{"formula": "gaseous TiH2F", "case": "name: fluorodihydridotitanium", "xc": "G0W0@ωB97X-D3(BJ)//ωB97X-D3(BJ)", "remark": "not checked against measurements; an electronic state is unsure", "IE of occupied level 7, numbered from the top with degenerate levels merged [eV]": 15.8, "IE of occupied level 8, numbered from the top with degenerate levels merged [eV]": 35.8}
{"formula": "gaseous RhF5", "case": "name: rhodium pentafluoride", "xc": "G0W0@ωB97X-D3(BJ)//ωB97X-D3(BJ)", "remark": "not checked against measurements", "IE of occupied level 7, numbered from the top with degenerate levels merged [eV]": 15.8, "IE of occupied level 8, numbered from the top with degenerate levels merged [eV]": 15.9, "IE of occupied level 9, numbered from the top with degenerate levels merged [eV]": 16.4, "IE of occupied level 10, numbered from the top with degenerate levels merged [eV]": 16.9, "IE of occupied level 11, numbered from the top with degenerate levels merged [eV]": 17.4, "IE of occupied level 12, numbered from the top with degenerate levels merged [eV]": 18.1}
{"formula": "gaseous SeMe(vinyl)", "case": "name: methyl(vinyl)selenium", "xc": "G0W0@ωB97X-D3(BJ)//ωB97X-D3(BJ)", "IE of occupied level 7, numbered from the top with degenerate levels merged [eV]": 16.0, "IE of occupied level 8, numbered from the top with degenerate levels merged [eV]": 18.5}
{"formula": "gaseous Pd(OAc)2", "case": "name: bis(acetato)palladium", "xc": "G0W0@ωB97X-D3(BJ)//ωB97X-D3(BJ)", "remark": "not checked against measurements", "IE of occupied level 7, numbered from the top with degenerate levels merged [eV]": 12.3, "IE of occupied level 8, numbered from the top with degenerate levels merged [eV]": 12.6, "IE of occupied level 9, numbered from the top with degenerate levels merged [eV]": 13.1, "IE of occupied level 10, numbered from the top with degenerate levels merged [eV]": 14.3, "IE of occupied level 11, numbered from the top with degenerate levels merged [eV]": 14.8, "IE of occupied level 12, numbered from the top with degenerate levels merged [eV]": 16.3}
{"formula": "gaseous CH3CF=CH2", "case": "name: 2-fluoropropene", "xc": "G0W0@ωB97X-D3(BJ)//ωB97X-D3(BJ)", "IE of occupied level 7, numbered from the top with degenerate levels merged [eV]": 17.0, "IE of occupied level 8, numbered from the top with degenerate levels merged [eV]": 17.1, "IE of occupied level 9, numbered from the top with degenerate levels merged [eV]": 19.8}
{"formula": "gaseous GeCl2(CO)", "case": "name: carbonyldichlorogermanium", "xc": "G0W0@ωB97X-D3(BJ)//ωB97X-D3(BJ)", "IE of occupied level 7, numbered from the top with degenerate levels merged [eV]": 15.1, "IE of occupied level 8, numbered from the top with degenerate levels merged [eV]": 17.3, "IE of occupied level 9, numbered from the top with degenerate levels merged [eV]": 17.7}
{"formula": "gaseous WF6(thf)", "case": "name: hexafluoro(tetrahydrofuran)tungsten", "xc": "G0W0@ωB97X-D3(BJ)//ωB97X-D3(BJ)", "remark": "not checked against measurements", "IE of occupied level 7, numbered from the top with degenerate levels merged [eV]": 14.2, "IE of occupied level 8, numbered from the top with degenerate levels merged [eV]": 14.5, "IE of occupied level 9, numbered from the top with degenerate levels merged [eV]": 15.0, "IE of occupied level 10, numbered from the top with degenerate levels merged [eV]": 15.2, "IE of occupied level 11, numbered from the top with degenerate levels merged [eV]": 15.3, "IE of occupied level 12, numbered from the top with degenerate levels merged [eV]": 15.6}
{"formula": "gaseous AlHI", "case": "name: hydridoiodoaluminium", "xc": "G0W0@ωB97X-D3(BJ)//ωB97X-D3(BJ)", "remark": "not checked against measurements", "IE of occupied level 7, numbered from the top with degenerate levels merged [eV]": 14.3, "IE of occupied level 8, numbered from the top with degenerate levels merged [eV]": 21.1}
{"formula": "gaseous AlPhCl", "case": "name: chloro(phenyl)aluminium", "xc": "G0W0@ωB97X-D3(BJ)//ωB97X-D3(BJ)", "remark": "not checked against measurements", "IE of occupied level 7, numbered from the top with degenerate levels merged [eV]": 12.7, "IE of occupied level 8, numbered from the top with degenerate levels merged [eV]": 13.5, "IE of occupied level 9, numbered from the top with degenerate levels merged [eV]": 14.2, "IE of occupied level 10, numbered from the top with degenerate levels merged [eV]": 14.5, "IE of occupied level 11, numbered from the top with degenerate levels merged [eV]": 14.6, "IE of occupied level 12, numbered from the top with degenerate levels merged [eV]": 15.1}
{"formula": "gaseous MoO2Cl2(OMe2)", "case": "name: dichloro(dimethyl ether)dioxomolybdenum", "xc": "G0W0@ωB97X-D3(BJ)//ωB97X-D3(BJ)", "remark": "not checked against measurements", "IE of occupied level 7, numbered from the top with degenerate levels merged [eV]": 12.8, "IE of occupied level 8, numbered from the top with degenerate levels merged [eV]": 13.8, "IE of occupied level 9, numbered from the top with degenerate levels merged [eV]": 14.3, "IE of occupied level 10, numbered from the top with degenerate levels merged [eV]": 14.3, "IE of occupied level 11, numbered from the top with degenerate levels merged [eV]": 14.6, "IE of occupied level 12, numbered from the top with degenerate levels merged [eV]": 14.6}
{"formula": "gaseous GeOI2", "case": "name: diiodooxogermanium", "xc": "G0W0@ωB97X-D3(BJ)//ωB97X-D3(BJ)", "IE of occupied level 7, numbered from the top with degenerate levels merged [eV]": 12.5, "IE of occupied level 8, numbered from the top with degenerate levels merged [eV]": 12.9, "IE of occupied level 9, numbered from the top with degenerate levels merged [eV]": 16.5}
{"formula": "gaseous MnCp(C2Me2)(CO)", "case": "name: (2-butyne)(carbonyl)(cyclopentadienyl)manganese", "xc": "G0W0@ωB97X-D3(BJ)//ωB97X-D3(BJ)", "remark": "not checked against measurements; a ground state's spin is unsure", "IE of occupied level 7, numbered from the top with degenerate levels merged [eV]": 9.0, "IE of occupied level 8, numbered from the top with degenerate levels merged [eV]": 9.0, "IE of occupied level 9, numbered from the top with degenerate levels merged [eV]": 9.5, "IE of occupied level 10, numbered from the top with degenerate levels merged [eV]": 9.9, "IE of occupied level 11, numbered from the top with degenerate levels merged [eV]": 9.9, "IE of occupied level 12, numbered from the top with degenerate levels merged [eV]": 10.1}